Simulation summary

r2SCAN predicts that a Va(Hf)-Nb(Hf) pair in monoclinic HfO2 (in its lowest form at each charge) (remark: not checked against measurements) has a relaxation volume (charge state -3, electron reservoir at the VBM) of 5.4 Å^3, a defect relaxation volume in charge state -3 at E_F = E_CBM of 2.8 Å^3, a change in formation energy per unit tensile biaxial strain in the (001) plane for charge state -3 with the Fermi level at the valence band maximum of -158 meV/% and a formation energy strain slope, uniaxial tension ∥ [100], q = -3, E_F − E_VBM = 0 of -152 meV/%.
HSE06 gives Hf on Al's site next to Y on Al's site in α-Al2O3 (R-3c) (in its lowest form at each charge) (remark: not checked against measurements) a relaxation volume (charge state -1, electron reservoir at the VBM) of 28.8 Å^3, a defect relaxation volume in charge state -1 at E_F = E_CBM of 20.6 Å^3, a change in formation energy per unit tensile biaxial strain in the (001) plane for charge state -1 with the Fermi level at the valence band maximum of -806 meV/%, a lowest slope of formation energy vs. tensile strain among defect orientations, uniaxial stress along [100], charge -1, Fermi level at the valence band maximum of -324 meV/% and a max. dE_f/dε over orientations (uniaxial stress ∥ [100], tensile ε > 0, q = -1, E_F = E_VBM) of -243 meV/%.
DD-r²SCAN predicts that a Sn(Ga)-Be(Ga) pair in monoclinic Ga2O3 (in its lowest form at each charge) (remark: not checked against measurements) has a relaxation volume (charge state +1, electron reservoir at the VBM) of 0.0 Å^3 and a defect relaxation volume in charge state +1 at E_F = E_CBM of 7.2 Å^3.
HSE06 predicts that B on Ga's site next to Fe on Ga's site in wurtzite GaN (P63mc) (in its lowest form at each charge) (remark: not checked against measurements) has an Ω_rel at q = 0 of -12.6 Å^3, a rate of change of formation energy with (001) in-plane biaxial tensile strain at charge 0 of 230 meV/%, a strain derivative of the defect formation energy for uniaxial stress along [100] (tensile strain positive), charge state 0, minimum over defect orientations of 68 meV/% and a rate of change of the formation energy with uniaxial-stress tensile strain along [100], q = 0, highest value over orientations of 83 meV/%.
DD-r²SCAN gives vanadium substituting for Si neighboring P substituting for Si in 4H-SiC (P63mc) (in its lowest form at each charge) (remark: the pair may not be bound; not checked against measurements) a relaxation volume (charge state +2, electron reservoir at the VBM) of -0.4 Å^3, a defect relaxation volume in charge state +2 at E_F = E_CBM of 0.5 Å^3, a change in formation energy per unit tensile biaxial strain in the (001) plane for charge state +2 with the Fermi level at the valence band maximum of -93 meV/%, a lowest slope of formation energy vs. tensile strain among defect orientations, uniaxial stress along [100], charge +2, Fermi level at the valence band maximum of -53 meV/% and a max. dE_f/dε over orientations (uniaxial stress ∥ [100], tensile ε > 0, q = +2, E_F = E_VBM) of -25 meV/%.
HSE06 predicts that a Fe(i) center in beta-Si3N4 (P63/m) (in its lowest form at each charge) (remark: not checked against measurements) has a relaxation volume (charge state +1, electron reservoir at the VBM) of 1.8 Å^3 and a defect relaxation volume in charge state +1 at E_F = E_CBM of 4.0 Å^3.
r2SCAN predicts that an Y(Hf)-Ta(Hf) pair in ZrHfO4 (Pc) (an ordered alloy, in its lowest form at each charge) (remark: not checked against measurements) has a relaxation volume (charge state -1, electron reservoir at the VBM) of 5.5 Å^3 and a defect relaxation volume in charge state -1 at E_F = E_CBM of 3.4 Å^3.
HSE06 predicts that a Ta(Zr)-Sc(Zr) pair in baddeleyite (ZrO2) (in its lowest form at each charge) (remark: not checked against measurements) has a relaxation volume (charge state +1, electron reservoir at the VBM) of -4.5 Å^3 and a defect relaxation volume in charge state +1 at E_F = E_CBM of -5.1 Å^3.
HSEsol predicts that an Y(Hf)-Y(Hf) pair in zircon-type HfSiO4 (in its lowest form at each charge) (remark: not checked against measurements) has a relaxation volume (charge state -1, electron reservoir at the VBM) of 17.5 Å^3 and a defect relaxation volume in charge state -1 at E_F = E_CBM of 13.9 Å^3.
r2SCAN predicts that Cd on Ga's site next to a vacancy of P in zinc-blende GaP (F-43m) (in its lowest form at each charge) (remark: the spin is unsure; not checked against measurements) has a relaxation volume (charge state -2, electron reservoir at the VBM) of -13.9 Å^3, a defect relaxation volume in charge state -2 at E_F = E_CBM of -7.8 Å^3, a lowest (most negative or least positive) strain derivative of the formation energy among defect orientations, (001) biaxial tension, charge state -2, Fermi level at the valence band maximum of 14 meV/%, a maximum dE_f/dε over defect orientations for biaxial tensile strain in the (001) plane, q = -2, E_F at the VBM of 234 meV/%, a lowest slope of formation energy vs. tensile strain among defect orientations, uniaxial stress along [110], charge -2, Fermi level at the valence band maximum of -24 meV/% and a max. dE_f/dε over orientations (uniaxial stress ∥ [110], tensile ε > 0, q = -2, E_F = E_VBM) of 131 meV/%.
HSE06 gives a H(i)-Ca(Al) pair in wurtzite AlN (P63mc) (in its lowest form at each charge) (remark: not checked against measurements) an Ω_rel at q = 0 of 13.7 Å^3, a rate of change of formation energy with (001) in-plane biaxial tensile strain at charge 0 of -308 meV/% and a formation energy change per unit tensile strain under [100] uniaxial stress, defect charge 0 of -109 meV/%.
r2SCAN predicts that Hf on La's site next to interstitial H in hexagonal La2O3 (P-3m1) (in its lowest form at each charge) (remark: not checked against measurements) has a relaxation volume (charge state +2, electron reservoir at the VBM) of 3.2 Å^3, a defect relaxation volume in charge state +2 at E_F = E_CBM of 3.7 Å^3, a change in formation energy per unit tensile biaxial strain in the (001) plane for charge state +2 with the Fermi level at the valence band maximum of 130 meV/%, a lowest slope of formation energy vs. tensile strain among defect orientations, uniaxial stress along [100], charge +2, Fermi level at the valence band maximum of -15 meV/% and a max. dE_f/dε over orientations (uniaxial stress ∥ [100], tensile ε > 0, q = +2, E_F = E_VBM) of 45 meV/%.
HSE06 predicts that Zn on Cd's site in zinc-blende CdTe (F-43m) (in its lowest form at each charge) (remark: not checked against measurements) has an Ω_rel at q = 0 of -13.9 Å^3, a rate of change of formation energy with (001) in-plane biaxial tensile strain at charge 0 of 24 meV/% and a formation energy change per unit tensile strain under [110] uniaxial stress, defect charge 0 of 12 meV/%.
r2SCAN gives a Te(Si)-C(Si) pair in c-Si (in its lowest form at each charge) a relaxation volume (charge state +1, electron reservoir at the VBM) of -5.3 Å^3, a defect relaxation volume in charge state +1 at E_F = E_CBM of -8.1 Å^3, a change in formation energy per unit tensile biaxial strain in the (001) plane for charge state +1 with the Fermi level at the valence band maximum of 41 meV/%, a lowest slope of formation energy vs. tensile strain among defect orientations, uniaxial stress along [110], charge +1, Fermi level at the valence band maximum of -37 meV/% and a max. dE_f/dε over orientations (uniaxial stress ∥ [110], tensile ε > 0, q = +1, E_F = E_VBM) of 75 meV/%.
PBEsol predicts that S on Ta's site in Ta (Im-3m) (remark: this method missed its lab check) has a trace of the relaxation volume tensor of -1.7 Å^3, a (dE_f/dε_∥)_min over orientations, (110) biaxial strain, tension positive of 14 meV/%, an upper bound over defect orientations of the formation energy change per unit tensile biaxial strain in the (110) plane of 24 meV/%, a minimum ∂E_form/∂ε over orientations, uniaxial tension along [100] with lateral relaxation of -3 meV/% and a maximum ∂E_form/∂ε over orientations, uniaxial tension along [100] with lateral relaxation of 10 meV/%.
HSE06 predicts that a Co(Zn) center in cubic ZnS (in its lowest form at each charge) (remark: not checked against measurements) has a relaxation volume (charge state -1, electron reservoir at the VBM) of -3.5 Å^3, a defect relaxation volume in charge state -1 at E_F = E_CBM of -13.6 Å^3, a change in formation energy per unit tensile biaxial strain in the (001) plane for charge state -1 with the Fermi level at the valence band maximum of 13 meV/%, a lowest slope of formation energy vs. tensile strain among defect orientations, uniaxial stress along [110], charge -1, Fermi level at the valence band maximum of 2 meV/% and a max. dE_f/dε over orientations (uniaxial stress ∥ [110], tensile ε > 0, q = -1, E_F = E_VBM) of 12 meV/%.
r2SCAN predicts that Br(i) migration in Pt (Fm-3m) (at the highest saddle for diffusion in three dimensions, Br next to 8 Pt, host Pt displaced off the lattice sites) (remark: run without spin, though r2SCAN would give the crystal moments; rough, from a coarse k-mesh) has a trace of the relaxation volume tensor of 33.1 Å^3.
HSE06 gives a Hf(Y)-Al(Y) pair in cubic Y2O3 (in its lowest form at each charge) (remark: not checked against measurements) an Ω_rel at q = 0 of -13.3 Å^3.
HSE06 predicts that a Li(Mg)-B(Mg) pair in periclase (MgO) (in its lowest form at each charge) (remark: not checked against measurements) has an Ω_rel at q = 0 of 0.7 Å^3, a lowest (most negative or least positive) strain derivative of the formation energy among defect orientations, (001) biaxial tension, q = 0 of -22 meV/%, a (dE_f/dε_∥)_max over orientations, (001) biaxial strain, tension positive, q = 0 of 15 meV/%, a strain derivative of the defect formation energy for uniaxial stress along [110] (tensile strain positive), charge state 0, minimum over defect orientations of -34 meV/% and a rate of change of the formation energy with uniaxial-stress tensile strain along [110], q = 0, highest value over orientations of 37 meV/%.
HSE06 predicts that Hf on Al's site next to interstitial H in rhombohedral LaAlO3 (R-3c) (in its lowest form at each charge) (remark: rough, as the host's stress is far from linear; not checked against measurements) has a relaxation volume (charge state +1, electron reservoir at the VBM) of 19.8 Å^3 and a defect relaxation volume in charge state +1 at E_F = E_CBM of 18.4 Å^3.
HSE06 gives interstitial Br in cubic BAs (F-43m) (in the lowest form on its migration path) (remark: a rival form or path lies close; not checked against measurements) a relaxation volume (charge state -1, electron reservoir at the VBM) of 27.2 Å^3 and a defect relaxation volume in charge state -1 at E_F = E_CBM of 28.3 Å^3.
r2SCAN gives interstitial C next to a vacancy of Al in Zr4Al3 (P6/mmm) (in a hole beside the vacant site) a relaxation volume in a 189-site supercell of 8.2 Å^3, a nearest defect atom–Zr distance of 2.08 Å, a distance from the C defect atom to the center of the vacant site of 2.84 Å and a Bader charge of the C defect atom of -1.86 e.
r2SCAN gives a Va(Al)-O(i) pair in NbAl3 (I4/mmm) (vacancy on the 2b Al site, D022 structure) a relaxation volume in a 256-site supercell of 6.8 Å^3, a nearest defect atom–Al distance of 1.76 Å and a distance from the O defect atom to the center of the vacant site of 2.17 Å.
DD-r²SCAN gives a K(i)-Al(Si) pair in low quartz (SiO2) (in its lowest form at each charge) (remark: depends on the cell's size; not checked against measurements) a relaxation volume (charge state +1, electron reservoir at the VBM) of 43.5 Å^3 and a defect relaxation volume in charge state +1 at E_F = E_CBM of 64.2 Å^3.
r2SCAN predicts that an Ar(i) center in Ti2N (P42/mnm) (most stable site, Ar next to 6 Ti and 6 N) (remark: rough, from a coarse k-mesh) has a trace of the relaxation volume tensor of 12.5 Å^3.
DD-r²SCAN predicts that an Y(Ge)-F(O) pair in quartz-type GeO2 (in its lowest form at each charge) (remark: not checked against measurements) has an Ω_rel at q = 0 of 20.0 Å^3, a rate of change of formation energy with (001) in-plane biaxial tensile strain at charge 0 of -70 meV/%, a strain derivative of the defect formation energy for uniaxial stress along [100] (tensile strain positive), charge state 0, minimum over defect orientations of -54 meV/% and a rate of change of the formation energy with uniaxial-stress tensile strain along [100], q = 0, highest value over orientations of 14 meV/%.
r2SCAN predicts that N on C's site next to Sn on C's site in C (Fd-3m) (in its lowest form at each charge) has an Ω_rel at q = 0 of 18.3 Å^3, a lowest (most negative or least positive) strain derivative of the formation energy among defect orientations, (001) biaxial tension, q = 0 of -997 meV/%, a (dE_f/dε_∥)_max over orientations, (001) biaxial strain, tension positive, q = 0 of -762 meV/%, a strain derivative of the defect formation energy for uniaxial stress along [110] (tensile strain positive), charge state 0, minimum over defect orientations of -571 meV/% and a rate of change of the formation energy with uniaxial-stress tensile strain along [110], q = 0, highest value over orientations of -355 meV/%.
PBEsol predicts that Co on Ni's site next to a vacancy of Ni in Ni (Fm-3m) (in the lowest form on its migration path) (remark: a rival form or path lies close; the same calculation in RPBE missed its lab check) has a trace of the relaxation volume tensor of -3.8 Å^3.
DD-r²SCAN predicts that a Si(B)-C(N) pair in c-BN (in its lowest form at each charge) (remark: not checked against measurements) has an Ω_rel at q = 0 of 8.4 Å^3, a rate of change of formation energy with (001) in-plane biaxial tensile strain at charge 0 of -339 meV/%, a strain derivative of the defect formation energy for uniaxial stress along [110] (tensile strain positive), charge state 0, minimum over defect orientations of -173 meV/% and a rate of change of the formation energy with uniaxial-stress tensile strain along [110], q = 0, highest value over orientations of -169 meV/%.
r2SCAN gives the rearranged defect that replaces one Au with C in AlAu (P21/m) (cell with β = 92°) (remark: another form may be the real one) a relaxation volume in a 240-site supercell of 2.1 Å^3, a nearest defect atom–Al distance of 1.89 Å and a Bader charge of the C defect atom of -2.83 e.
HSE06 predicts that a Va(In)-Sn(In) pair in CuAu-I ordered GaInAs2 (P-4m2) (an ordered alloy, in its lowest form at each charge) (remark: not checked against measurements) has a relaxation volume (charge state -1, electron reservoir at the VBM) of -26.9 Å^3, a defect relaxation volume in charge state -1 at E_F = E_CBM of -43.6 Å^3, a change in formation energy per unit tensile biaxial strain in the (001) plane for charge state -1 with the Fermi level at the valence band maximum of 204 meV/%, a minimum strain derivative of the defect formation energy over orientations, uniaxial tension along [100] of the tetragonal cell, charge state -1, Fermi level at the VBM of 58 meV/% and a max. dE_f/dε over orientations (uniaxial stress ∥ [100], tetragonal cell, tensile ε > 0, q = -1, E_F = E_VBM) of 142 meV/%.
r2SCAN predicts that interstitial Ar in MoN (Pnma) (most stable site, Ar takes a site of N and pushes that atom out, Ar next to 6 Mo and 9 N, host N displaced off the lattice sites) (remark: rough, from a coarse k-mesh) has a trace of the relaxation volume tensor of 22.0 Å^3.